According to r²SCAN, ordered Rb0.6K0.4I (C2/m, monoclinic) has a theoretical density of 2.97 g cm⁻³, an energy relative to competing phases of 45 meV atom⁻¹ and a cohesive energy of 2.70 eV atom⁻¹. According to r2SCAN+rVV10, Fe4O3(PO4)2 (P-1) has a theoretical density of 4.32 g cm⁻³, an energy relative to competing phases of 6 meV atom⁻¹ and a cohesive energy of 5.44 eV atom⁻¹. At the vdW-DF3-opt2 level, LaOI (P4/nmm, tetragonal) shows a theoretical density of 6.03 g cm⁻³ and an energy relative to competing phases of -171 meV atom⁻¹. At the r²SCAN level, C15 TiCr2 shows a theoretical density of 6.35 g cm⁻³, an energy relative to competing phases of 82 meV atom⁻¹, a cohesive energy of 3.80 eV atom⁻¹ and a DOS at the Fermi level of 0.46 per eV per atom. At the r2SCAN+rVV10 level, NaYZn2Se4 (R-3m, rhombohedral) shows a theoretical density of 4.81 g cm⁻³ and a cohesive energy of 3.80 eV atom⁻¹. Experiment gives IrTe2 (P-3m1) a density of 10.3 g/cm³ (X-ray density). According to r2SCAN+rVV10, IrTe2 (P-3m1, trigonal) has a theoretical density of 10.17 g cm⁻³, an energy relative to competing phases of 37 meV atom⁻¹, a cohesive energy of 4.51 eV atom⁻¹ and a DOS at the Fermi level of 0.57 per eV per atom. According to r2SCAN+U, Ac2CoMnO6 (P4/mmm, tetragonal) has a theoretical density of 8.98 g cm⁻³, an energy relative to competing phases of 38 meV atom⁻¹ and a DOS at the Fermi level of 0.08 per eV per atom. According to r²SCAN, NiCuZn2 (I4/mmm, tetragonal) has a theoretical density of 8.76 g cm⁻³, a cohesive energy of 3.04 eV atom⁻¹ and a DOS at the Fermi level of 0.396 per eV per atom. In the lab, AlP3O9 (phase not stated) shows a density of 2.779 g/cm³. At the r2SCAN+rVV10 level, AlP3O9 (R-3, rhombohedral) shows a theoretical density of 2.04 g cm⁻³, an energy relative to competing phases of 42 meV atom⁻¹ and a cohesive energy of 5.63 eV atom⁻¹. At the r²SCAN level, Ti4Mn3Cu (Im-3m, cubic) (spin-unpolarized) shows a theoretical density of 6.59 g cm⁻³, a cohesive energy of 4.09 eV atom⁻¹ and a DOS at the Fermi level of 1.057 per eV per atom. Measurements on Hf3N4 (cubic (c-Hf3N4), I-43d) find a density of 13.06 g/cm³. According to PBE, Hf3N4 (Cm, monoclinic) has a theoretical density of 7.64 g cm⁻³, an energy relative to competing phases of 176 meV atom⁻¹ and a cohesive energy of 7.17 eV atom⁻¹. At the r²SCAN level, RbOH·H2O (Cmc21, orthorhombic) shows a theoretical density of 2.91 g cm⁻³ and a cohesive energy of 3.53 eV atom⁻¹. According to r²SCAN, YScPd (Pnma, orthorhombic) has a theoretical density of 5.81 g cm⁻³, an energy relative to competing phases of -10 meV atom⁻¹, a cohesive energy of 4.74 eV atom⁻¹ and a DOS at the Fermi level of 1.07 per eV per atom. According to r²SCAN, CaZnPb (P63mc, hexagonal) has a theoretical density of 6.98 g cm⁻³, an energy relative to competing phases of -15 meV atom⁻¹, a cohesive energy of 2.62 eV atom⁻¹ and a DOS at the Fermi level of 0.10 per eV per atom. At the PBEsol level, AgPdO3 (R-3) shows a theoretical density of 7.31 g cm⁻³ and a DOS at the Fermi level of 0.76 per eV per atom. According to r2SCAN+rVV10, HgFe2Se4 (I-4, tetragonal) has a theoretical density of 5.98 g cm⁻³ and a cohesive energy of 3.35 eV atom⁻¹.